crystal, symmetry, functional, max. atomic moment [μB], J_s [T], "lowest energy among non-FM spin configurations, referenced to FM [meV per magnetic atom]", experiment
FeVO3, R-3, DFT-HSE06, 3.93, 0.70, -152, "FeVO3 (phase not stated): saturation moment per atom = 0.03 μB (4.2 K, at 11 kG, weak net moment, vibrating coil magnetometer)"